Computed values

* O9 Pb3 Ti2 Zr1 (space group #123), 3 GPa: rSCAN average electron effective mass 0.77 m_0
* VPd6Au2 (space group C2/m), +1.5% shear strain between [001] and [010]: PET-OMat-S (machine-learned potential) E(ε) − E(0) 0.882 meV/atom, shearing stress 1.211 GPa
* B2 NiTi: LDA power reflection coefficient at 589 nm 38.24 %, index of refraction n for 589 nm light 3.490, extinction coefficient k at 589 nm 1.564, index of refraction n for 193 nm light 1.210, extinction coefficient k at 193 nm 1.945
* Al2 C1 La2 Mn2 (space group #12), ferromagnetic (010) sheets with alternating magnetization: r²SCAN (remark: doubtful: it includes the strain energy of another functional's geometry) total energy relative to the ferromagnetically initialized calculation -29.57 meV per Mn atom